Computed values

## vacant oxygen site near the boundary between amorphous Al2O3 and the (-201) face of β-phase Ga2O3, at a depth of 5.0 Å in amorphous Al2O3 from interface 1, 3-fold coordinated by Al
HISS results
remark: one site in one model; a lower structure may be missing; the same calculation in HSE06 missed its lab check
Fermi-level position of the +2/0 charge-state crossover above the β-Ga2O3 VBM: 5.27 eV

## C on O's site near the interface of amorphous SiO2 on β-Ga2O3(-201), 3.2 Å deep, β-Ga2O3 side of interface 1
HISS results
remark: one site in one model; a metastable level in HSE06; the same calculation in HSE06 missed its lab check
Fermi-level position of the +1/0 charge-state crossover above the β-Ga2O3 VBM: 3.12 eV
Fermi-level position of the 0/-1 charge-state crossover above the β-Ga2O3 VBM: 3.40 eV
Fermi-level position of the -1/-2 charge-state crossover above the β-Ga2O3 VBM: 2.88 eV